A sheet of GaSe (+1% biaxial strain in its plane) was studied in HSE06@PBE, where its calculated smallest direct gap equals 2.858 eV.

Si3As4 (space group P-43m, #215) (in the unit cell of Ge3As4) was studied in WC, where its calculated smallest direct gap equals 0.544 eV.

rhombohedral BaTiO3 ((0001)-plane biaxial strain: -1%) was studied in AM05, where its calculated smallest direct gap equals 2.653 eV. Experimentally, unstrained BaTiO3 (P4mm) has a smallest direct gap of 3.05 eV (298 K, optical absorption).

scandium gallium aluminum oxide (ScGaAl2O6) (space group R3, #146) ((10-10)-plane biaxial strain: +3.6%) was studied in DFT (LDA), where its calculated smallest direct gap equals 4.020 eV.